{"compound": "alpha-Al2O3", "system": "Y_Al–Zn_Al center, charge +1, spin 1, about C1 symmetry, nucleus: Y with 8 O at 2.07 to 3.03 Å, part of the defect, 3.09 Å from the atom with the most spin", "method": "HSE06", "remark": "the isotropic part lacks core polarization", "⁸⁹Y HFC principal value (smallest in magnitude) [MHz]": -3.96, "intermediate-magnitude principal value of the ⁸⁹Y hyperfine tensor [MHz]": -4.02, "⁸⁹Y HFC principal value (largest in magnitude) [MHz]": -8.73}